* rhombohedral KLaS2 (potassium lanthanum sulfide) in R-3m, P_S defect: r2SCAN+rVV10 with HSE06 band edges number of unpaired electrons in the +3 charge state 0.00, number of unpaired electrons in the 0 charge state 1, number of unpaired electrons in the -1 charge state 0.00
* orthorhombic AgZnPS4 in Pna21, Ag_i defect: r2SCAN with HSE06 band edges number of unpaired electrons in the +1 charge state 0.00, number of unpaired electrons in the 0 charge state 1, number of unpaired electrons in the -1 charge state 0.00, number of unpaired electrons in the -3 charge state 0.00